First-principles data

formula & system & theory & remark & result \\
\hline
InMe3 adsorbed on bare anatase TiO2(001) & coverage 0.78 per nm², reacted: split into InCH3 (on O) and 2 × CH3 (on Ti), 2 In-C bonds opened & ωB97M-V//r²SCAN+rVV10 & not checked against measurements; the real surface's reconstruction is left out; the surface is metastable, as it has a lower form; other products may be lower & reactive adsorption energy E_ads vs. gas-phase adsorbate (more negative = stronger binding) -2.72 eV \\
reaction RhF5* → RhF4* + F* on Si-terminated MnP-type RhSi(011) (axes b < a < c) precovered with 7.6 F per nm² & 1.58 nm² surface supercell & RPBE//rev-vdW-DF2 & this method puts whole depositions too far uphill; the surface itself rearranges; the layer rearranges into a higher form than its reference, and a lower one may exist; an adsorbed state may be short-lived; the search may have missed a lower arrangement of the layer & reaction energy with each species adsorbed separately -3.26 eV \\
Br-terminated Si(100)-(2×1) (one Br per dimer atom) & C atom (in CH3; bonded to 3 H, and to Si of the surface) of reacted AlMe2Cl (split into CH3AlBrCl (with Br from the slab, with no bond to the surface) and CH3 (on Si)), θ = 0.85 nm⁻² & HSE06 ΔSCF on r²SCAN+rVV10 geometries & its lab check passed, but had no case like this; other products may be lower & C 1s binding energy (referenced to the vacuum level of the adsorbate-free surface, calibrated to one measured line) 288.67 eV \\
reaction Sc(acac)3(g) + 1/3 Si3H8(g) → ScSi(s) + 9/4 CH3C(O)CHCCH2(g) + 15/4 CO(g) + 61/12 H2(g) & acac: acetylacetonate & ωB97M-V with measured sublimation enthalpies and rev-vdW-DF2's formation energy of the solid & this method missed its lab check & ΔH(298 K) of reaction 12.70 eV \\